First-principles data

hybrid DFT (HSE06) run on O vacancy defect near the interface of an amorphous Al2O3 film with a β-Ga2O3(-201) substrate, 1.1 angstroms inside the Al2O3 (amorphous) from interface 1 (remark: one site in one model; a lower structure may be missing; this method missed its lab check) finished: (+2/0) charge-state transition level above the valence-band edge of β-Ga2O3 = 3.57 eV